First-principles data

r2SCAN+rVV10 run on P6_3/mmc Ti(0001) on top of F-43m CdSe(110) finished: shortest interatomic distance across the interface = 2.49 Å, interface dipole = 0.35 eV